Computed values

* HfTi2SiO8 in Cmm2, at 6 GPa: HSE06 theoretical electronic band gap 3.44 eV
* TaMo7 in P4/mmm: AM05 (remark: doubtful) mean density of states in a window of roughly ±0.2 eV centred on EF 0.495 states/eV per atom